According to r2SCAN, a (110) slab of SiO₂ (thickness t ≈ 12 Å) has an ionization potential of 8.4 eV.
At the r2SCAN level, a nanosheet of GeTe shows an ionization potential of 4.3 eV.
According to PBE+D3(BJ), a nanosheet of Hf₂ZrS₄Se₂ (No. 12) (thickness of 2 layers) has an ionization potential of 5.9 eV.
According to HSE06@PBE, a nanosheet of In₂TeSe (No. 186) (thickness of 2 layers) (remark: doubtful) has an ionization potential of 5.4 eV.
At the PBE+D3 level, a nanosheet of InGaSe₂ (No. 160) (thickness 1 layer) (remark: doubtful) shows an ionization potential of 6.0 eV.
According to WC, the (010) surface of Ta2O5 (Cmmm) (13.0 Å film) has an ionization potential of 5.7 eV.
According to vdW-DF-C09, the (10-10) surface of Li6SbAs (R-3m) (6.5 Å film) has an ionization potential of 3.2 eV.
At the HSE03 level, a (001)-oriented surface of rocksalt CaS (No. 225) (8.5 Å thick) shows an ionization potential of 5.3 eV.
At the MS2 level, a (110)-oriented surface of zincblende AlAs (No. 216) (4.0 Å thick) shows an ionization potential of 6.0 eV. Experimentally, AlAs (F-43m) has an ionisation energy of 6 eV.
At the PBEsol+D3(BJ) level, a nanosheet of Sn₂GeSSe₅ (No. 8) (thickness 1 layer) (remark: doubtful) shows an ionization potential of 5.9 eV.
At the HSE06@PBE level, the (10-10) surface of wurtzite GaAs (P63mc) (10.3 Å film) shows an ionization potential of 5.2 eV. Experimentally, GaAs (F-43m) has an ionisation energy of 5.47 eV (vacuum-cleaved surface).
According to PBEsol, a (010)-oriented surface of Ge₂ScSbTe₅ (No. 8) (11.9 Å thick) has an ionization potential of 4.7 eV.
According to HSE06@PBE, a sheet of Sb2Te3 has an ionization potential of 5.0 eV.
According to PBEsol, a (112̄0)-oriented surface of ZnSiN₂ (No. 156) (6.1 Å thick) has an ionization potential of 5.4 eV.
According to PBEsol, a (112̄0)-oriented surface of LiZnSb (No. 186) (4.3 Å thick) has an ionization potential of 4.3 eV.
At the LDA level, a (112̄0)-oriented surface of AgInS₂ (No. 166) (3.8 Å thick) shows an ionization potential of 6.6 eV.